First-principles data

When PdNa2S2 (Cmc21) is calculated with DFT (PBEsol), the hole effective mass (harmonic mean over directions) is 1.719 m_0. We ran r2SCAN meta-GGA on Hg2Zn3MgTe6 (C2) and found that its hole effective mass (harmonic mean over directions) is 0.224 m_0.